Computed values

Task: estimate the PBEsol+DMFT result for Mo2TiC3 (space group I4/mmm).
Answer: largest persistent d-electron local moment in the paramagnet 0.095 μB, maximum equal-time d-shell moment 1.728 μB and quasiparticle mass enhancement 1/Z 1.089

Task: estimate the DFT (PBEsol) result for RbAuClF2 (space group C2/m, No. 12).
Answer: E_f -1.51 eV atom⁻¹

Task: estimate the DFT (PBEsol) result for Bi2ScAlO6 (space group R3) (+1.5% biaxial strain in the (0001) plane).
Answer: computed electronic band gap 2.90 eV

Q: What does HLE16 give for Ga2Si2S3O3 (space group P1)?
A: The m_h* (harmonic average over directions) is 1.822 m0.

Task: estimate the SevenNet-l3i5 (machine-learned potential) result for Ir2NiSi6 (space group P-3m1, No. 164).
Answer: volume per atom 15.0 Å³ per atom

Q: What does revTPSS give for Cu2SiS2Te (space group Imm2, No. 44)?
A: The effective mass of electrons is 0.29 m0.

Task: estimate the r2SCAN meta-GGA result for In8P7As (space group P3m1, No. 156).
Answer: effective mass of electrons 0.07 m0

Task: estimate the evGW0@r2SCAN result for Ag2ZnSiTe4 (space group I-4).
Answer: computed electronic band gap 1.61 eV

Task: estimate the r2SCAN+rVV10 result for TaPtS3Se (space group P3m1, No. 156).
Answer: E_f -0.79 eV atom⁻¹

Task: estimate the r2SCAN meta-GGA result for K2CaCdP2 (space group P-4m2).
Answer: effective mass of electrons 0.18 m0

Q: What does r2SCAN meta-GGA give for InGa2AlP4 (space group C2/m, No. 12)?
A: The mean distance between the phosphorus site and the 6 closest atoms is 2.613 angstrom.

Q: What does DFT-LDA give for VNi2Pd (space group P4/mmm)?
A: The net magnetization is 0.28 μ_B/atom.

Task: estimate the PET-OMat-S (machine-learned potential) result for CaSn2Sb (space group P4/mmm, No. 123) (-3% (001) biaxial strain).
Answer: wavenumber of the lowest-lying optical phonon at the Brillouin zone centre (negative if imaginary) 42.94 cm⁻¹

Task: estimate the DFT (PBEsol) result for K4InI5 (space group I4/m, No. 87).
Answer: effective mass of electrons 0.42 m0

Q: What does DFT (PBEsol) give for TaNbW2 (space group Fm-3m, No. 225)?
A: The E_f is -0.07 eV atom⁻¹.

Task: estimate the PET-OMAD-S (machine-learned potential) result for K2MgCdBi2 (space group P-4m2, No. 115).
Answer: volume per atom 32.7 Å³ per atom